Simulation summary

Crystal	Case	Theory	Remark	Result
free-standing (001) slab of monoclinic (P21/c) HfO₂ with 6 cation layers	with 2 NH3 taken up on each face per 26 Å² cell	HSE06 on r2SCAN+rVV10 geometries	not checked against measurements; sensitive to the arrangement of H	magnitude of the difference between its faces' vacuum levels 0.00 eV; change in ionisation energy from the bare film (from the bulk band edge, mean of both faces) -3.29 eV
free-standing (110) slab of monoclinic (P21/c) ZrO₂ with 8 cation layers	with 1 HCl taken up on each face per 39 Å² cell	r2SCAN on r2SCAN+rVV10 geometries	not checked against measurements; sensitive to the arrangement of H	magnitude of the difference between its faces' vacuum levels 0.00 eV
free-standing (100) slab of tetragonal (P42/nmc) Hf₀.₅Zr₀.₅O₂ with 8 cation layers	indexed on a 3.6 × 3.6 × 5.2 Å cell, Hf and Zr in alternate planes, with 3 × (O replaced by NH) on each face per 37 Å² cell	PBEsol on r2SCAN+rVV10 geometries	not checked against measurements; it may have no barrier to the lower form; sensitive to the arrangement of H; only metastable	magnitude of the difference between its faces' vacuum levels 0.00 eV